Simulation summary

hybrid DFT (HSE06) run on trigonal ScAl₅N₆ in P31m finished: computed band gap = 5.21 eV
hybrid DFT (HSE06) run on stannite Cu₂CdSnTe₄, +2.25% axial strain in the [100] direction finished: computed band gap = 0.68 eV
hybrid DFT (HSE06) run on Ni3In2Se2 in R-3m, -2.25% biaxial strain in the (11-20) plane, other dimensions held finished: computed band gap = 0.00 eV
HISS+SOC run on orthorhombic Co₂Sn₃Pb in Fmm2, P = 6 GPa finished: computed band gap = 0.00 eV